Calculated properties

1. TaN (tantalum nitride) (space group P-6m2, No. 187), (01-12) surface plane, WC-type structure, 16.3 Å slab relaxed in a 1×1 surface cell, cleaved between planes 0.42 Å apart, N-terminated on one side and Ta-terminated on the other, on the N-terminated face, for the N atom 1.29 Å below the topmost atom: r²SCAN (remark: r2SCAN probably overstates the clean faces' magnetism) z − z_bulk (z along the outward surface normal) -0.12 angstrom, lateral atomic relaxation from the bulk-truncated position 0.01 angstrom, Bader charge -1.55 e, minimum N-Ta distance 2.131 angstrom, local magnetic moment 0.00 μB
2. TiN (titanium nitride) (space group Fm-3m, No. 225), open step along [11-2] on the Ti-terminated (111) surface, single-layer step from (375) vicinal with 7.4 Å wide terraces, unreconstructed, termination with the second-lowest edge energy (PBEsol, μ at midpoint of elemental limits), least-coordinated atom Ti, CN 2, stoichiometric, Ti with CN = 5 (r ≤ 2.53 Å): PBEsol atomic shift from the bulk-truncated position perpendicular to the vicinal plane (positive toward the vacuum) -0.04 angstrom, average relative bond-length change Δd/d_bulk -0.5 %, εd − EF (occupied states only) -3.18 eV
3. intermetallic RuTi (space group Pm-3m, No. 221), (111) surface plane, relaxed 1×1 slab with Ti and Ru terminations, thickness 15.9 Å, interlayer spacing at the cut 0.89 Å, Ru-terminated surface, Ti at a depth of 0.68 Å from the outermost atom: r²SCAN (remark: r2SCAN probably overstates the clean faces' magnetism) z − z_bulk (z along the outward surface normal) -0.04 angstrom, lateral atomic relaxation from the bulk-truncated position 0.00 angstrom, Bader charge 1.27 e, minimum Ti-Ru distance 2.596 angstrom, local magnetic moment 0.17 μB
4. intermetallic CuAu (space group P4/mmm, No. 123), (111) surface plane, L1_0 structure, 15.6 Å slab, relaxed in the 1×1 cell, cleaved between planes 2.23 Å apart, mixed Cu/Au termination on both sides, outermost Au atom: r²SCAN z − z_bulk (z along the outward surface normal) 0.06 angstrom, lateral atomic relaxation from the bulk-truncated position 0.18 angstrom, Bader charge -0.36 e, minimum Au-Cu distance 2.674 angstrom
5. SnO2 (tin oxide) (space group P42/mnm, No. 136), (101) surface plane, rutile-type, O atom 1.57 Å beneath the top atom of a 15.9 Å slab with two oxygen-terminated surfaces, cut across a 1.03 Å interlayer gap, geometry optimized in the 1×1 cell: r²SCAN z − z_bulk (z along the outward surface normal) 0.08 angstrom, lateral atomic relaxation from the bulk-truncated position 0.02 angstrom, Bader charge -1.26 e, minimum O-Sn distance 2.111 angstrom
6. NiAl (space group Pm-3m), kink in the step along [1-11] on the (110) surface, unreconstructed, from the vicinal (6 5 -2) surface with kinks 8.3 Å apart and terraces 7.7 Å wide, the sort of kink that has 0.5 fewer Al atoms than the crystal and its terraces would have, mean over the Ni atoms with 10 neighbours within 2.98 Å: PBEsol atomic shift from the bulk-truncated position perpendicular to the vicinal plane (positive toward the vacuum) -0.12 angstrom, average relative bond-length change Δd/d_bulk -2.1 %, εd − EF (occupied states only) -1.96 eV
7. Pt (space group Fm-3m, No. 225), [11-2]-oriented open step edge on the (111) face, stepped (132) face without reconstruction, monolayer steps, 5.5 Å terrace width, 6-coordinate Pt atom counting bonds up to 3.32 Å: PBEsol atomic shift from the bulk-truncated position perpendicular to the vicinal plane (positive toward the vacuum) -0.22 angstrom, average relative bond-length change Δd/d_bulk -3.9 %, εd − EF (occupied states only) -2.54 eV
8. InAs (indium arsenide) (space group F-43m, No. 216), (100) surface plane, 18.3 Å slab, relaxed (1×1) cell, cleaved between planes 1.53 Å apart, In- and As-terminated faces, topmost As atom of the As-terminated face: r²SCAN (remark: the clean faces are a reconstruction, which may need heat to form; may depend on the slab's thickness) z − z_bulk (z along the outward surface normal) -0.87 angstrom, lateral atomic relaxation from the bulk-truncated position 2.46 angstrom, Bader charge -0.41 e, nearest-neighbour As-As distance 2.469 angstrom
9. intermetallic CuBe (space group Pm-3m, No. 221), (211) surface plane, Cu site 0.85 Å under the highest surface atom, optimized 1×1 slab, 16.4 Å thick, cut between layers with spacing d = 1.09 Å, Cu + Be termination at both top and bottom: r²SCAN z − z_bulk (z along the outward surface normal) 0.08 angstrom, lateral atomic relaxation from the bulk-truncated position 0.07 angstrom, Bader charge -1.39 e, minimum Cu-Be distance 2.248 angstrom
10. ZrSi2 (zirconium silicide) (space group Cmcm, No. 63), (101) surface plane, C49 structure, axes c < a < b, 13.0 Å slab, relaxed in the 1×1 cell, a cut that shares one atomic plane's atoms between the two sides, with Si outermost on one side and Zr and Si on the other, on the side cut with Si outermost, for the Zr atom 0.48 Å below the outermost atom: r²SCAN (remark: may depend on the slab's thickness) z − z_bulk (z along the outward surface normal) -0.12 angstrom, lateral atomic relaxation from the bulk-truncated position 0.04 angstrom, Bader charge 1.43 e, minimum Zr-Si distance 2.629 angstrom